Relaxed structures from a DFT study of the etch step *OH + *OH → *O + H2O(g) (H2O forming from OH and a neighbouring OH; once the site has reacted with 2 HBr) on bare monoclinic ZrO2(001)

They can include metastable forms and reference structures, such as a clean host or a free molecule. Learned potentials proposed many of the starting structures, and made any amorphous part.

A slab (BrHO64Zr32), relaxed in r2SCAN+rVV10 with the first 24 atoms held:
98
Lattice="10.2553 0 0 0 10.4642 0 0 0 25" pbc="T T F"
O 4.068 3.734 6
O 9.196 3.734 6
O 4.068 8.966 6
O 9.196 8.966 6
O 1.314 1.067 6.239
O 6.441 1.067 6.239
O 1.314 6.299 6.239
O 6.441 6.299 6.239
Zr 2.827 5.001 6.896
Zr 7.954 5.001 6.896
Zr 2.827 10.233 6.896
Zr 7.954 10.233 6.896
Zr 0.121 2.426 7.085
Zr 5.249 2.426 7.085
Zr 0.121 7.658 7.085
Zr 5.249 7.658 7.085
O 1.55 3.726 7.686
O 6.678 3.726 7.686
O 1.55 8.959 7.686
O 6.678 8.959 7.686
O 3.697 1.302 7.989
O 8.825 1.302 7.989
O 3.697 6.534 7.989
O 8.825 6.534 7.989
O 3.958 3.987 8.605
O 9.083 3.989 8.605
O 3.953 9.223 8.594
O 9.077 9.222 8.612
O 0.936 1.568 8.969
O 6.061 1.564 8.978
O 0.937 6.807 8.956
O 6.071 6.799 8.952
Zr 2.498 2.829 9.499
Zr 7.623 2.829 9.494
Zr 7.632 8.048 9.507
Zr 2.491 8.074 9.496
Zr 4.809 0.215 9.824
Zr 9.939 0.228 9.822
Zr 4.831 5.461 9.796
Zr 9.945 5.469 9.803
O 1.23 4.169 10.335
O 6.367 4.176 10.337
O 6.322 9.343 10.397
O 1.198 9.382 10.376
O 3.252 1.299 10.748
O 8.371 1.307 10.738
O 8.423 6.547 10.712
O 3.297 6.551 10.701
O 3.616 3.853 11.224
O 8.737 3.878 11.224
O 3.612 9.125 11.172
O 8.744 9.127 11.23
O 0.514 1.075 11.646
O 0.581 6.324 11.627
O 5.718 6.309 11.632
O 5.616 1.02 11.671
Zr 2.104 4.99 12.131
Zr 7.205 4.966 12.157
Zr 7.202 10.212 12.163
Zr 2.111 10.265 12.164
Zr 4.4 7.639 12.436
Zr 4.337 2.357 12.531
Zr 9.479 2.381 12.483
Zr 9.637 7.696 12.496
O 5.922 3.617 12.992
O 0.719 3.763 13.039
O 0.819 9.04 13.12
O 5.792 9.109 13.207
O 3.061 6.389 13.278
O 8.131 6.483 13.329
O 8.005 1.222 13.358
O 2.791 1.304 13.423
O 3.267 9.031 13.76
O 3.164 3.922 13.903
O 8.295 3.91 13.934
O 8.335 9.107 13.887
O 0.117 1.547 14.337
O 5.372 6.782 14.308
O 0.29 6.864 14.323
O 5.268 1.449 14.388
Zr 1.592 2.848 14.784
Zr 6.696 2.841 14.899
Zr 7.061 7.731 14.861
Zr 4.678 10.074 14.896
Zr 9.381 5.384 14.958
Zr 4.018 5.483 15.039
Zr 1.672 8.299 15.035
Zr 9.059 0.246 15.092
O 0.493 4.169 15.734
O 5.571 4.246 15.693
O 0.212 9.456 15.83
O 2.773 6.744 15.886
O 6.158 9.223 15.854
O 7.864 1.56 15.983
O 8.115 6.489 15.993
O 3.06 9.657 16.154
Br 3.017 2.344 16.932
H 2.772 10.192 16.902

A slab (Br2H2O64Zr32), relaxed in r2SCAN+rVV10 with the first 24 atoms held:
100
Lattice="10.2553 0 0 0 10.4642 0 0 0 25" pbc="T T F"
O 4.068 3.734 6
O 9.196 3.734 6
O 4.068 8.966 6
O 9.196 8.966 6
O 1.314 1.067 6.239
O 6.441 1.067 6.239
O 1.314 6.299 6.239
O 6.441 6.299 6.239
Zr 2.827 5.001 6.896
Zr 7.954 5.001 6.896
Zr 2.827 10.233 6.896
Zr 7.954 10.233 6.896
Zr 0.121 2.426 7.085
Zr 5.249 2.426 7.085
Zr 0.121 7.658 7.085
Zr 5.249 7.658 7.085
O 1.55 3.726 7.686
O 6.678 3.726 7.686
O 1.55 8.959 7.686
O 6.678 8.959 7.686
O 3.697 1.302 7.989
O 8.825 1.302 7.989
O 3.697 6.534 7.989
O 8.825 6.534 7.989
O 3.956 3.977 8.604
O 9.071 3.991 8.615
O 3.949 9.231 8.601
O 9.083 9.215 8.617
O 0.947 6.798 8.934
O 6.079 6.802 8.935
O 0.941 1.56 8.982
O 6.048 1.593 8.978
Zr 2.493 2.838 9.51
Zr 7.606 2.845 9.512
Zr 2.493 8.065 9.491
Zr 7.614 8.073 9.513
Zr 4.792 0.247 9.824
Zr 9.947 0.216 9.826
Zr 4.848 5.449 9.785
Zr 9.928 5.489 9.788
O 1.206 4.174 10.332
O 6.373 9.458 10.317
O 6.356 4.158 10.388
O 1.183 9.341 10.405
O 8.41 1.338 10.739
O 3.308 6.546 10.698
O 8.416 6.563 10.719
O 3.241 1.327 10.784
O 3.593 3.877 11.228
O 3.61 9.139 11.173
O 8.763 9.155 11.249
O 8.719 3.913 11.267
O 5.736 6.324 11.539
O 0.594 6.356 11.565
O 0.511 1.024 11.688
O 5.632 1.078 11.666
Zr 2.083 5.008 12.109
Zr 7.218 5.059 12.208
Zr 2.078 10.188 12.21
Zr 7.225 10.268 12.151
Zr 4.445 7.642 12.383
Zr 4.323 2.356 12.547
Zr 9.491 2.396 12.458
Zr 9.664 7.704 12.483
O 6.01 8.89 12.916
O 0.758 3.709 12.993
O 5.768 3.836 13.098
O 0.883 8.947 13.223
O 2.971 6.466 13.299
O 7.933 1.394 13.366
O 8.158 6.607 13.35
O 2.87 1.148 13.5
O 3.431 8.974 13.803
O 3.134 3.866 13.893
O 8.257 4.07 13.994
O 8.327 9.291 13.971
O 5.478 6.678 14.108
O 0.35 6.676 14.196
O 5.238 1.522 14.348
O 0.122 1.549 14.353
Zr 6.742 2.834 14.846
Zr 1.469 2.953 14.818
Zr 6.859 8.002 14.768
Zr 4.378 5.215 14.876
Zr 2.025 7.65 14.918
Zr 9.225 5.606 15.142
Zr 4.119 10.42 15.076
Zr 8.956 0.409 15.18
O 0.318 4.143 15.738
O 5.666 9.379 15.659
O 5.697 4.153 15.868
O 3.214 6.407 15.884
O 7.825 6.741 15.952
O 2.427 9.45 16.015
O 7.766 1.664 16.062
O 9.782 9.865 16.602
H 1.823 9.764 16.7
Br 3.059 1.961 16.808
H 9.9 9.024 17.078
Br 0.498 6.979 17.225

A slab (Br2H2O64Zr32), relaxed in r2SCAN+rVV10 with the first 24 atoms held:
100
Lattice="10.2553 0 0 0 10.4642 0 0 0 25" pbc="T T F"
O 4.068 3.734 6
O 9.196 3.734 6
O 4.068 8.966 6
O 9.196 8.966 6
O 1.314 1.067 6.239
O 6.441 1.067 6.239
O 1.314 6.299 6.239
O 6.441 6.299 6.239
Zr 2.827 5.001 6.896
Zr 7.954 5.001 6.896
Zr 2.827 10.233 6.896
Zr 7.954 10.233 6.896
Zr 0.121 2.426 7.085
Zr 5.249 2.426 7.085
Zr 0.121 7.658 7.085
Zr 5.249 7.658 7.085
O 1.55 3.726 7.686
O 6.678 3.726 7.686
O 1.55 8.959 7.686
O 6.678 8.959 7.686
O 3.697 1.302 7.989
O 8.825 1.302 7.989
O 3.697 6.534 7.989
O 8.825 6.534 7.989
O 3.956 3.983 8.601
O 9.085 3.994 8.6
O 3.959 9.227 8.592
O 9.089 9.225 8.603
O 0.923 1.59 8.988
O 6.046 1.589 8.989
O 0.923 6.823 8.977
O 6.057 6.814 8.968
Zr 2.497 2.837 9.507
Zr 7.626 2.834 9.492
Zr 2.502 8.071 9.493
Zr 7.634 8.06 9.493
Zr 4.804 0.226 9.824
Zr 9.943 0.225 9.824
Zr 4.823 5.45 9.798
Zr 9.93 5.47 9.811
O 1.241 4.198 10.327
O 6.368 4.174 10.333
O 1.246 9.428 10.33
O 6.38 9.429 10.309
O 8.381 1.321 10.75
O 3.265 6.53 10.722
O 8.387 6.544 10.722
O 3.238 1.308 10.777
O 3.611 3.857 11.223
O 8.736 3.881 11.212
O 3.643 9.114 11.173
O 8.779 9.124 11.216
O 5.655 6.246 11.629
O 0.495 1.028 11.693
O 5.599 0.995 11.703
O 0.523 6.28 11.661
Zr 2.114 5.027 12.113
Zr 7.21 4.993 12.15
Zr 7.216 10.2 12.145
Zr 2.114 10.241 12.157
Zr 4.447 7.645 12.446
Zr 4.335 2.351 12.548
Zr 9.45 2.374 12.48
Zr 9.592 7.683 12.503
O 0.739 3.735 12.98
O 5.862 3.695 13.01
O 0.944 8.848 13.001
O 6.062 8.797 12.953
O 2.917 6.535 13.349
O 8.083 6.52 13.349
O 7.959 1.241 13.393
O 2.817 1.245 13.502
O 3.353 9.127 13.778
O 3.142 3.944 13.881
O 8.274 3.932 13.88
O 8.393 9.175 13.918
O 5.358 6.77 14.307
O 5.227 1.531 14.386
O 0.069 1.609 14.353
O 0.194 6.874 14.416
Zr 1.485 2.945 14.759
Zr 1.894 7.953 14.849
Zr 6.678 2.853 14.872
Zr 6.959 7.932 14.881
Zr 4.138 5.385 15.016
Zr 9.199 5.434 14.998
Zr 8.98 0.312 15.138
Zr 4.144 10.425 15.135
O 0.617 9.62 15.544
O 5.666 9.363 15.574
O 0.402 4.204 15.739
O 5.527 4.168 15.8
O 7.822 6.404 15.94
O 7.89 1.724 15.976
O 2.826 6.494 15.953
O 2.955 9.137 16.402
H 0.948 9.786 16.438
Br 2.932 1.893 16.821
H 3.442 8.523 16.962
Br 8.272 9.206 17.206

A slab (Br2O63Zr32), relaxed in r2SCAN+rVV10 with the first 24 atoms held:
97
Lattice="10.2553 0 0 0 10.4642 0 0 0 25" pbc="T T F"
O 4.068 3.734 6
O 9.196 3.734 6
O 4.068 8.966 6
O 9.196 8.966 6
O 1.314 1.067 6.239
O 6.441 1.067 6.239
O 1.314 6.299 6.239
O 6.441 6.299 6.239
Zr 2.827 5.001 6.896
Zr 7.954 5.001 6.896
Zr 2.827 10.233 6.896
Zr 7.954 10.233 6.896
Zr 0.121 2.426 7.085
Zr 5.249 2.426 7.085
Zr 0.121 7.658 7.085
Zr 5.249 7.658 7.085
O 1.55 3.726 7.686
O 6.678 3.726 7.686
O 1.55 8.959 7.686
O 6.678 8.959 7.686
O 3.697 1.302 7.989
O 8.825 1.302 7.989
O 3.697 6.534 7.989
O 8.825 6.534 7.989
O 3.957 3.988 8.609
O 9.085 3.985 8.604
O 3.958 9.222 8.57
O 9.082 9.218 8.601
O 0.927 1.576 8.99
O 6.072 1.561 8.967
O 0.937 6.806 8.955
O 6.059 6.794 8.953
Zr 2.49 2.846 9.51
Zr 7.625 2.825 9.497
Zr 7.646 8.018 9.496
Zr 2.502 8.069 9.484
Zr 4.809 0.219 9.804
Zr 9.941 0.211 9.825
Zr 4.829 5.45 9.81
Zr 9.947 5.464 9.802
O 1.231 4.18 10.375
O 6.36 4.158 10.359
O 6.328 9.329 10.385
O 1.201 9.368 10.397
O 3.258 1.314 10.724
O 8.355 1.278 10.75
O 8.366 6.456 10.659
O 3.305 6.555 10.716
O 3.636 9.139 11.1
O 8.738 3.837 11.221
O 3.598 3.892 11.23
O 8.772 9.077 11.188
O 0.579 6.34 11.62
O 5.735 6.325 11.638
O 0.461 1.031 11.686
O 5.616 1.028 11.655
Zr 7.26 5.014 12.133
Zr 7.238 10.206 12.101
Zr 2.096 5.033 12.16
Zr 2.143 10.29 12.152
Zr 4.486 7.729 12.381
Zr 4.337 2.375 12.522
Zr 9.455 2.366 12.517
Zr 9.766 7.788 12.561
O 0.681 3.763 13.044
O 5.817 3.796 13.036
O 0.979 9.017 13.206
O 5.924 9.085 13.174
O 2.688 1.43 13.325
O 8.211 6.544 13.301
O 3.045 6.59 13.322
O 7.872 1.272 13.396
O 3.439 9.207 13.612
O 8.483 9.157 13.807
O 3.11 3.985 13.887
O 8.261 3.957 13.897
O 5.195 1.54 14.348
O 0.407 6.818 14.334
O 10.226 1.529 14.42
O 5.421 6.899 14.363
Zr 1.552 2.788 14.773
Zr 7.189 7.772 14.8
Zr 6.618 2.929 14.854
Zr 9.453 5.375 14.94
Zr 2.177 8.023 14.919
Zr 4.176 5.402 14.963
Zr 4.768 10.07 14.998
Zr 8.703 0.368 15.143
O 6.629 9.536 15.686
O 0.488 4.105 15.761
O 5.573 4.263 15.817
O 2.865 6.429 15.932
O 8.166 6.486 15.945
O 7.728 1.755 16.049
O 3.451 9.13 16.063
Br 0.176 9.325 16.578
Br 3.033 1.809 16.704

A slab (Br2O63Zr32), relaxed in r2SCAN+rVV10 with the first 24 atoms held:
97
Lattice="10.2553 0 0 0 10.4642 0 0 0 25" pbc="T T F"
O 4.068 3.734 6
O 9.196 3.734 6
O 4.068 8.966 6
O 9.196 8.966 6
O 1.314 1.067 6.239
O 6.441 1.067 6.239
O 1.314 6.299 6.239
O 6.441 6.299 6.239
Zr 2.827 5.001 6.896
Zr 7.954 5.001 6.896
Zr 2.827 10.233 6.896
Zr 7.954 10.233 6.896
Zr 0.121 2.426 7.085
Zr 5.249 2.426 7.085
Zr 0.121 7.658 7.085
Zr 5.249 7.658 7.085
O 1.55 3.726 7.686
O 6.678 3.726 7.686
O 1.55 8.959 7.686
O 6.678 8.959 7.686
O 3.697 1.302 7.989
O 8.825 1.302 7.989
O 3.697 6.534 7.989
O 8.825 6.534 7.989
O 3.953 3.975 8.603
O 9.084 3.998 8.605
O 3.958 9.23 8.578
O 9.091 9.219 8.611
O 0.929 1.575 8.993
O 6.049 1.591 8.982
O 0.927 6.815 8.97
O 6.061 6.811 8.954
Zr 2.49 2.841 9.515
Zr 7.628 2.828 9.49
Zr 2.504 8.067 9.483
Zr 7.633 8.055 9.501
Zr 4.801 0.23 9.815
Zr 9.95 0.211 9.835
Zr 4.84 5.438 9.789
Zr 9.923 5.483 9.811
O 1.223 4.197 10.341
O 6.373 4.154 10.344
O 6.394 9.451 10.295
O 1.214 9.372 10.387
O 8.392 1.315 10.746
O 3.283 6.529 10.708
O 8.376 6.523 10.705
O 3.231 1.308 10.779
O 3.639 9.117 11.122
O 3.595 3.861 11.229
O 8.741 3.879 11.225
O 8.787 9.125 11.239
O 5.694 6.254 11.58
O 0.501 1.031 11.704
O 5.596 1.008 11.694
O 0.543 6.333 11.669
Zr 2.1 5.015 12.123
Zr 7.222 10.226 12.133
Zr 7.226 5.018 12.152
Zr 2.136 10.234 12.17
Zr 4.446 7.633 12.378
Zr 9.469 2.387 12.47
Zr 4.326 2.346 12.562
Zr 9.66 7.743 12.56
O 6.08 8.782 12.881
O 0.736 3.718 12.999
O 5.82 3.757 13.021
O 0.921 8.989 13.191
O 2.944 6.514 13.326
O 8.133 6.561 13.338
O 7.919 1.338 13.375
O 2.809 1.212 13.511
O 3.476 9.072 13.678
O 3.113 3.929 13.893
O 8.254 4 13.917
O 8.345 9.263 13.936
O 5.382 6.73 14.212
O 0.065 1.571 14.415
O 5.191 1.579 14.371
O 0.233 6.902 14.44
Zr 6.641 2.887 14.842
Zr 1.463 2.968 14.821
Zr 6.881 7.967 14.787
Zr 2.043 7.911 14.873
Zr 4.188 5.342 14.98
Zr 9.172 5.538 15.029
Zr 8.864 0.438 15.142
Zr 4.082 10.388 15.141
O 5.737 9.39 15.614
O 0.351 4.238 15.736
O 5.607 4.229 15.824
O 7.728 1.687 16.042
O 2.938 6.465 15.952
O 7.859 6.634 15.96
O 2.603 9.416 16.013
Br 3.016 2.058 16.813
Br 9.783 9.291 16.931
